DFT results

At the PBE0-D3(BJ)//ωB97X-D3(BJ) level, the gas-phase dissociative electron attachment e⁻ + Pt(CO)2(OH2) → Pt(CO)(OH2)⁻ + CO (remark: not checked against measurements) shows a thermochemical onset at 0 K of 0.50 eV. According to CCSD(T)//ωB97X-D3(BJ), dissociative electron capture by gaseous Rh(CO)(N₂) to form the Rh(N₂)⁻ anion and neutral CO (remark: not checked against measurements; some of this molecule's thresholds have a large triples correction) has a thermochemical onset at 0 K of 1.02 eV. According to ωB97M-V//ωB97X-D3(BJ), gas-phase dissociative attachment (e + HfCl₃(OAc) → OAc⁻ + HfCl₃) (remark: not checked against measurements) has a thermochemical onset at 0 K of 2.54 eV. According to ωB97M-V//ωB97X-D3(BJ), the gas-phase dissociative ionization e⁻ + GeMe2I → GeMe2⁺ + I + 2 e⁻ (remark: not checked against measurements) has a thermochemical onset at 0 K of 9.62 eV. According to r²SCAN-D4//ωB97X-D3(BJ), the gas-phase dissociative electron attachment e⁻ + SiH3(Me-amd) → SiH3 + Me-amd⁻ (Me-amd: N,N'-dimethylacetamidinato) (remark: not checked against measurements) has a thermochemical onset at 0 K of 1.98 eV. At the B2GP-PLYP-D3(BJ)//ωB97X-D3(BJ) level, electron-impact cracking of InCl₂(OH) gas to InCl(OH)⁺ + Cl + 2e⁻ (remark: not checked against measurements) shows a thermochemical onset at 0 K of 11.58 eV. According to ωB97M-V//ωB97X-D3(BJ), the NbCl + O⁺ + 2e⁻ channel in the electron ionization of gas-phase NbOCl (remark: not checked against measurements) has a thermochemical onset at 0 K of 21.20 eV. At the CCSD(T)//ωB97X-D3(BJ) level, electron-impact cracking of AlHFCl gas to AlFCl⁺ + H + 2e⁻ (remark: not checked against measurements) shows a thermochemical onset at 0 K of 11.82 eV. According to CCSD(T)//ωB97X-D3(BJ), the SnI₃ + H⁺ + 2e⁻ channel in the electron ionization of gas-phase SnHI₃ (remark: not checked against measurements) has a thermochemical onset at 0 K of 16.30 eV. At the ωB97M-V//ωB97X-D3(BJ) level, the gas-phase dissociative electron attachment e⁻ + NiCpF → NiF + Cp⁻ (remark: not checked against measurements) shows a thermochemical onset at 0 K of 1.78 eV. According to r²SCAN-D4//ωB97X-D3(BJ), the gas-phase dissociative ionization e⁻ + TiCl(OMe) → Ti(OMe) + Cl⁺ + 2 e⁻ (remark: not checked against measurements; a ground state's spin is unsure) has a thermochemical onset at 0 K of 18.33 eV. According to r²SCAN-D4//ωB97X-D3(BJ), the gas-phase dissociative ionization e⁻ + YCl2(NEtMe) → YCl2⁺ + NEtMe + 2 e⁻ (remark: not checked against measurements) has a thermochemical onset at 0 K of 10.13 eV. According to CCSD(T)//ωB97X-D3(BJ), electron-impact cracking of C₂F₅Br gas to CF₃CFBr⁺ + F + 2e⁻ (parent molecule: bromopentafluoroethane) has a thermochemical onset at 0 K of 13.76 eV. At the CCSD(T)//ωB97X-D3(BJ) level, the BeI + I⁺ + 2e⁻ channel in the electron ionization of gas-phase BeI₂ (remark: not checked against measurements) shows a thermochemical onset at 0 K of 14.22 eV. According to PBE0-D3(BJ)//ωB97X-D3(BJ), the gas-phase dissociative ionization e⁻ + SiMe(CF3) → Si(CF3)⁺ (rearranged) + CH3 + 2 e⁻ (remark: not checked against measurements) has a thermochemical onset at 0 K of 9.97 eV. At the r²SCAN-D4//ωB97X-D3(BJ) level, dissociative electron capture by gaseous Ge(OH)₂ to form the Ge(OH)⁻ anion and neutral OH (remark: not checked against measurements) shows a thermochemical onset at 0 K of 3.72 eV. At the r²SCAN-D4//ωB97X-D3(BJ) level, the dissociative attachment process e + AlH₂ → H + AlH⁻ in the gas phase (remark: not checked against measurements) shows a thermochemical onset at 0 K of 1.89 eV. According to r²SCAN-D4//ωB97X-D3(BJ), the gas-phase dissociative ionization e⁻ + SiMe(NH2)3 → Si(NH2)3 + CH3⁺ + 2 e⁻ (remark: not checked against measurements) has a thermochemical onset at 0 K of 13.82 eV. According to ωB97M-V//ωB97X-D3(BJ), the gas-phase dissociative electron attachment e⁻ + ZnH(tBu) → ZnH⁻ + tBu (remark: not checked against measurements) has a thermochemical onset at 0 K of 1.69 eV. According to PBE0-D3(BJ)//ωB97X-D3(BJ), electron-impact cracking of MnBr₃ gas to MnBr₂⁺ + Br + 2e⁻ (remark: not checked against measurements) has a thermochemical onset at 0 K of 11.40 eV. At the r²SCAN-D4//ωB97X-D3(BJ) level, the dissociative attachment process e + SiOF₂ → F + SiOF⁻ in the gas phase (remark: not checked against measurements) shows a thermochemical onset at 0 K of 3.35 eV. According to B2GP-PLYP-D3(BJ)//ωB97X-D3(BJ), electron-impact cracking of TiClBr gas to TiCl⁺ + Br + 2e⁻ (remark: not checked against measurements) has a thermochemical onset at 0 K of 11.40 eV. According to B2GP-PLYP-D3(BJ)//ωB97X-D3(BJ), the gas-phase ion-pair formation e⁻ + SiHBr2I → SiHBrI⁺ + Br⁻ + e⁻ (remark: not checked against measurements) has a thermochemical onset at 0 K of 7.97 eV. According to B2GP-PLYP-D3(BJ)//ωB97X-D3(BJ), the gas-phase dissociative ionization e⁻ + Hmmp → CH3OCH2C(CH3)2 + OH⁺ + 2 e⁻ (parent molecule: 1-methoxy-2-methyl-2-propanol) (remark: this method's mean absolute error is over its lab check's limit) has a thermochemical onset at 0 K of 16.97 eV.